Calculated properties

At the r2SCAN meta-GGA level, interstitial F in amorphous In-Ga-Zn oxide (In:Ga:Zn = 1:3:2) (at a site where it rests at charge -1 as a fluoride ion, with F bonded to Ga at 2.04 Å, In at 2.24 Å, Fermi level at the conduction band minimum, against ½F2) (remark: a learned potential made the glass; not checked against measurements; one site in one model) shows a formation energy (charge -1) of -3.55 eV.
According to rev-vdW-DF2, cyclo[CH2CH2CH2CH2CH2CH] adsorbed on Rh(111) (remark: this method missed its lab check) has a formation energy (against CH4(g) and H2(g)) of 3.64 eV.
According to RPBE//rev-vdW-DF2, atomic H adsorbed on Si-terminated Mo3Si(110) precovered with 7.4 Br per nm² (1.35 nm² cell) (remark: the same calculation in rev-vdW-DF2 missed its lab check on clean surfaces) has a formation energy (against H2(g)) of 0.01 eV and a change in adsorption energy from the clean surface (positive if weaker) of -0.05 eV.
At the HISS level, an O vacancy near the interface of amorphous Al2O3 on amorphous SiO2 (5.2 Å into the amorphous Al2O3 from interface 1, at a site bonded to 4 Al, Fermi level at the VBM of amorphous Al2O3, against O2 molecules) (remark: one site in one model; not checked against measurements) shows a formation energy (charge 0) of 7.28 eV and a formation energy (charge -1) of 13.42 eV.